Formula; Case; Functional; Remark; Result
Si (silicon); substitutional carbon atom next to interstitial chlorine, charge -1, Cs but nearly C3v symmetry, local vibrational mode: the 2nd highest of 3; RPBE at r2SCAN's lattice; -; harmonic vibrational frequency (64-site supercell, single k-point) 682 1/cm
α-cristobalite SiO2(101) slab bearing 4.9 single silanols (≡Si-OH) per square nanometer of surface; "band of the Si-O stretch of OH bonded to Hf and Si (mixed with the motion of the slab's own bonds; one mode per cell) at the reacting site before the step Hf-O-H* + HfCl4 → Hf-O-HfCl3* + HCl (earlier: HfCl4 binds at O-H and loses Cl as HCl, then H2O replaces the grafted group's Cl with OH, releasing HCl (three times)), in-plane cell area of 1.6 nm²"; r2SCAN+rVV10; such values missed their lab check in r2SCAN+rVV10; harmonic vibrational wavenumber ν̃ 857 1/cm